Simulation summary

| Formula | Method | Remark | Result |
|---|---|---|---|
| H-transfer step from adsorbed CH3CH2C(O)CHCCHC to the Ru(0001) surface, CH3CH2C(O)CHCCHC* → CH3CHC(O)CHCCHC* + H* | optB88-vdW//rev-vdW-DF2 | the same calculation in rev-vdW-DF2 missed its lab check | barrier height from the adsorbed reactant to the transition state 0.48 eV |
| the reaction cyclo[CH(O)CHCHCHCH]* → (Cp)* + O* on Mo(111) | rev-vdW-DF2 | this method missed its lab check | barrier height from the adsorbed reactant to the transition state 0.27 eV |
| *MoOBr4 → *MoBr4 + *O on Mo3Si(110) (Si-terminated) | rev-vdW-DF2 | this method missed its lab check | barrier height from the adsorbed reactant to the transition state 0.49 eV; ETS − E(gas-phase reactant) -3.31 eV |
| Mo(NH)F4* dissociation to MoF4* + NH* on β-Mo2N(001) (Mo/N termination) | r2SCAN+rVV10//rev-vdW-DF2 | the same calculation in rev-vdW-DF2 missed its lab check | barrier height from the adsorbed reactant to the transition state 1.60 eV |
| the reaction AlF3* → AlF2* + F* on Ir(111) | rev-vdW-DF2 | this method missed its lab check | barrier height from the adsorbed reactant to the transition state 1.07 eV; ETS − E(gas-phase reactant) -0.16 eV |
| the reaction SiH2N(CH3)2* → SiHN(CH3)2* + H* on Si-terminated ZrSi2(021) (axes c < a < b) | rev-vdW-DF2 | this method missed its lab check | barrier height from the adsorbed reactant to the transition state 0.45 eV |
| the reaction CH2NH2* → CH2NH* + H* on Al/Ni-terminated NiAl(110) | rev-vdW-DF2 | this method missed its lab check | barrier height from the adsorbed reactant to the transition state 1.03 eV |
| splitting of chemisorbed SiH2Cl into adsorbed SiH2 and a chlorine adatom on Si-terminated MoSi2(112) with the tetragonal structure | optB88-vdW//rev-vdW-DF2 | the same calculation in rev-vdW-DF2 missed its lab check; the saddle is mainly another motion than the bond's breaking | barrier height from the adsorbed reactant to the transition state 0.76 eV |
| the reaction Al(CH3)Cl2* → AlCl2* + CH3* on Al-terminated Al3Ti(110) | rev-vdW-DF2 | this method missed its lab check; the top lies below the separated reactants or products | barrier height from the adsorbed reactant to the transition state 0.35 eV; ETS − E(gas-phase reactant) -1.42 eV |
| reaction cyclo[CH2CH2CH2CH2CH2]* → cyclo[CH2CH2CH2CH2CH]* + H* on N-terminated ε-TaN(10-11) | optB88-vdW//rev-vdW-DF2 | the same calculation in rev-vdW-DF2 missed its lab check | barrier height from the adsorbed reactant to the transition state 0.38 eV; ETS − E(gas-phase reactant) -0.49 eV |
| cyclo[CH(SiCl3)CHCHCHCH](a) → Cp(a) + SiCl3(a) step on a NbSi2(10-12) slab with Si termination | r2SCAN+rVV10//rev-vdW-DF2 | the same calculation in rev-vdW-DF2 missed its lab check | barrier height from the adsorbed reactant to the transition state 1.72 eV; ETS − E(gas-phase reactant) 0.16 eV |
| H-transfer step from adsorbed SiH3 to the W(110) surface, SiH3* → SiH2* + H* | rev-vdW-DF2 | this method missed its lab check | barrier height from the adsorbed reactant to the transition state 0.05 eV |
| the reaction Rh(CH2CHCH2)(CO)2* → Rh(CH2CHCH)(CO)2* + H* on Rh(111) | optB88-vdW//rev-vdW-DF2 | the same calculation in rev-vdW-DF2 missed its lab check | barrier height from the adsorbed reactant to the transition state 0.89 eV; ETS − E(gas-phase reactant) -2.36 eV |
| loss of SiCl2 from cyclo[C(CH2CH3)(SiCl2)CHCHCHCH](a) to give EtCp(a) + SiCl2(a) on NiSi (Ni/Si-terminated (111) surface) | rev-vdW-DF2 | this method missed its lab check; a lower path, on which other bonds change too, may exist; a much lower path may exist | barrier height from the adsorbed reactant to the transition state 1.65 eV |
| reaction N2* → 2 N* on Si-terminated C54-TiSi2(111) | RPBE//rev-vdW-DF2 | - | barrier height from the adsorbed reactant to the transition state 1.20 eV; ETS − E(gas-phase reactant) 1.29 eV |
| *CH3OH → *CH2OH + *H on RuAl(100) (Al-terminated) | rev-vdW-DF2 | this method missed its lab check | barrier height from the adsorbed reactant to the transition state 1.44 eV; ETS − E(gas-phase reactant) 0.67 eV |